Computed values

Compound & Symmetry & System & Functional & Frequency at 50% cumulative lattice thermal conductivity [1/cm] & Frequency at 90% cumulative lattice thermal conductivity [1/cm] \\
\hline
Lu6WO12 & R-3 & at 300 K & r2SCAN & 47 & 149 \\